otherwise H-covered GaN(0001), reaction SiH2(g) + NH2* → NH(SiH3)* (insertion in a surface bond) at a surface Ga atom, H on three top atoms in four, a neighbouring Ga bears H, 1.05 nm² cell
functional: transition-state theory on r2SCAN+rVV10
remark: not checked against measurements; a higher saddle may lie on the way; the surface rearranged as it relaxed
base-10 logarithm of the rate constant (s⁻¹) at 700 °C, with the adsorbed state as the initial state: -1.9
base-10 logarithm of the rate constant (s⁻¹) at 900 °C, with the adsorbed state as the initial state: 0.8
base-10 logarithm of the rate constant (s⁻¹) at 1100 °C, with the adsorbed state as the initial state: 2.8

SiO2 (amorphous, OH surface density 4.1/nm²), etch step (*O)2SiF2 + HF(g) + MeOH(g) → (*O)SiF3 + *OH + CH3OH(g) (HF breaking the Si-O back bond, with MeOH as the proton's relay; once the site has reacted with 1 HF), at the Si that starts bonded to F at 1.57, F at 1.58, O at 1.60 and O at 1.61 Å, whose 1.61 Å bond breaks, 1.45 nm² cell
functional: transition-state theory on rev-vdW-DF2//r2SCAN+rVV10
remark: r2SCAN+rVV10 missed its lab check on barriers; a higher saddle may lie on the way; one patch of a glass that a learned potential made; one site of one small amorphous model; the products lie above the transition state; the surface is metastable, as it has a lower form
log10 of the forward rate constant (s⁻¹) at 25 °C, starting from the adsorbed reactant: 1.3
log10 of the forward rate constant (s⁻¹) at 250 °C, starting from the adsorbed reactant: 5.7
log10 of the forward rate constant (s⁻¹) at 600 °C, starting from the adsorbed reactant: 8.0

Mo(110) with a terrace O coverage of 0.9 nm⁻², etch step *MoO2 + *O → MoO3(g) (the Mo is an adatom, and takes O from the terrace), 1.12 nm² cell
functional: transition-state theory on RPBE//r2SCAN+rVV10
remark: not checked against measurements; its electronic state is in doubt; the products lie above the transition state
log10(k/s⁻¹) for barrier crossing at 25 °C: -3.8
log10(k/s⁻¹) for barrier crossing at 250 °C: 3.5
log10(k/s⁻¹) for barrier crossing at 600 °C: 7.5

Si(001)-(2×1) with H on the surrounding sites and one subsurface Ga atom right under the reaction site, reaction Si2H6(g) → SiH3* + SiH3* (dissociative adsorption) at the two atoms of one dimer (bare Si and bare Si), 2.36 nm² cell
functional: transition-state theory on HSE06-D3(BJ)//r2SCAN+rVV10
remark: r2SCAN+rVV10 missed its lab check on barriers
base-10 logarithm of the rate constant (s⁻¹) at 800 °C, with the adsorbed state as the initial state: 10.2
base-10 logarithm of the rate constant (s⁻¹) at 1000 °C, with the adsorbed state as the initial state: 10.6

wurtzite-type ZnO(10-10), clean surface, ligand transfer O* + NbCl5 → O-NbCl4* + Cl*, which hands Cl to a top Zn atom (originally bonded to 3 O), 1.34 nm² cell
functional: transition-state theory on HSE06-D3(BJ)//r2SCAN+rVV10
remark: not checked against measurements; a higher saddle may lie on the way
base-10 logarithm of the forward rate constant in s⁻¹ at 150 °C, with the adsorbed state as the initial state: 10.7
base-10 logarithm of the forward rate constant in s⁻¹ at 250 °C, with the adsorbed state as the initial state: 11.1
base-10 logarithm of the forward rate constant in s⁻¹ at 350 °C, with the adsorbed state as the initial state: 11.4

bare Si(001)-2×1 surface, reaction Ge2H6(g) → Ge2H5* + H* (dissociative adsorption; Ge2H5 goes to the Ge atom and H to the Si atom) at the two atoms of one dimer (bare Si and bare Ge), 2.36 nm² cell
functional: transition-state theory on HSE06-D3(BJ)//r2SCAN+rVV10
remark: r2SCAN+rVV10 missed its lab check on barriers; a barrierless path may exist
base-10 logarithm of the rate constant (s⁻¹) at 1000 °C, with the adsorbed state as the initial state: 10.6

Ge(100)-(2×1), with one H on each dimer atom, etch step (*Ge)2(*GeH)GeF + HF(g) + H2O(g) → (*Ge)(*GeH)GeF2 + *GeH + H2O(g) (HF breaking the Ge-Ge back bond, with H2O as the proton's relay), 1.28 nm² cell
functional: transition-state theory on HSE06-D3(BJ)//r2SCAN+rVV10
remark: r2SCAN+rVV10 missed its lab check on barriers
log10 of the forward rate constant (s⁻¹) at 25 °C, starting from the adsorbed reactant: -16.3
log10 of the forward rate constant (s⁻¹) at 250 °C, starting from the adsorbed reactant: -3.8
log10 of the forward rate constant (s⁻¹) at 600 °C, starting from the adsorbed reactant: 2.8

Rh(111) surface, no adsorbates or surface termination groups, reaction Et* + H* → C2H6 (ligand's removal by adsorbed hydrogen; following C2H6 → Et* + H*), 0.99 nm² cell
functional: transition-state theory on r2SCAN+rVV10
remark: not checked against measurements; r2SCAN+rVV10's magnetism here may be an artefact
log10(k/s⁻¹) at 100 °C: 4.9
log10(k/s⁻¹) at 200 °C: 6.8
log10(k/s⁻¹) at 300 °C: 8.1
log10(k/s⁻¹) at 400 °C: 9.0